Calculated properties

We ran DFT (PBEsol) on NiZnSn$_{2}$ (P-3m1) and found that its unit-cell parameter a is 4.164 Å, its c-axis length is 4.978 Å, its density is 8.031 g cm⁻³, its average nearest-neighbor distance is 2.554 Å and its shortest nearest-neighbor distance is 2.489 Å.
We ran DFT (PBEsol) on RuRhGa$_{2}$ (Fm-3m) and found that its unit-cell parameter a is 5.976 Å, its density is 10.69 g cm⁻³, its average nearest-neighbor distance is 2.588 Å and its shortest nearest-neighbor distance is 2.588 Å.
We ran DFT (PBE) on CdHgSSe (R3m) and found that its unit-cell parameter a is 4.313 Å, its c-axis length is 21.15 Å, its density is 6.201 g cm⁻³, its average nearest-neighbor distance is 2.619 Å and its shortest nearest-neighbor distance is 2.595 Å.
We ran r2SCAN meta-GGA on SrPd$_{2}$Ge$_{2}$ (Fmmm) and found that its unit-cell parameter a is 6.211 Å, its lattice parameter b is 6.220 Å, its c-axis length is 10.31 Å, its density is 7.433 g cm⁻³, its average nearest-neighbor distance is 2.696 Å and its mean interatomic distance between palladium and its 4 nearest neighbouring atoms is 2.525 Å.
We ran DFT (PBE) on SnGe13Si2 (P3m1) and found that its unit-cell parameter a is 4.077 Å and its c-axis length is 26.78 Å.
We ran rev-vdW-DF2 on ordered NbWSe$_{2.5}$Te$_{1.5}$ (P3m1) and found that its unit-cell parameter a is 3.462 Å and its c-axis length is 26.58 Å.
We ran DFT (PBEsol) on zinc-blende GaAs (F-43m) and found that its unit-cell parameter a is 5.662 Å, its average nearest-neighbor distance is 2.452 Å and its mean interatomic distance between arsenic and its 4 nearest neighbouring atoms is 2.452 Å. Experiment gives it a = 5.653 Å (cubic).
When InGaS3 (R32) is calculated with DFT (PBE), the unit-cell parameter a is 6.448 Å and the c-axis length is 17.31 Å.